crystal; symmetry; case; theory; remark; result
NiAl; Pm-3m; dissolved Re, rich limits set by the pure elements or spontaneous vacancies, ignoring other compounds; r2SCAN; this method missed its lab check; "Q (V_Ni mechanism, equilibrium, Ni-rich, from the most stable site) 4.66 eV; equilibrium activation energy for diffusion by the Ni vacancy mechanism, relative to its most stable site (Al-rich limit) 3.60 eV"
intermetallic Ni₂Al₃; No. 164; Ta impurity, chemical potentials bounded by the elemental phases or spontaneous vacancy formation, competing compounds not considered; PBEsol on r2SCAN geometries; "the same calculation in r2SCAN missed its lab check; may not be converged with the cell's size; this route is in doubt"; "Q (V_Ni mechanism, equilibrium, Ni-rich, from the most stable site) 6.36 eV; equilibrium activation energy for diffusion by the Ni vacancy mechanism, relative to its most stable site (Al-rich limit) 2.22 eV"
nickel silicide (Ni₃Si); No. 221; Pd impurity, chemical potentials bounded by the elemental phases or spontaneous vacancy formation, competing compounds not considered; RPBE on r2SCAN geometries; "the same calculation in r2SCAN missed its lab check; this route is in doubt"; "Q (V_Ni mechanism, equilibrium, Ni-rich, from the most stable site) 2.30 eV; equilibrium activation energy for diffusion by the Ni vacancy mechanism, relative to its most stable site (Si-rich limit) 1.73 eV"
nickel silicide (Ni₂Si); No. 62; Pd impurity, chemical potentials bounded by the elemental phases or spontaneous vacancy formation, competing compounds not considered; RPBE on r2SCAN geometries; the same calculation in r2SCAN missed its lab check; "Q (V_Ni mechanism, equilibrium, Ni-rich, from the most stable site) 2.23 eV; equilibrium activation energy for diffusion by the Ni vacancy mechanism, relative to its most stable site (Si-rich limit) 1.46 eV"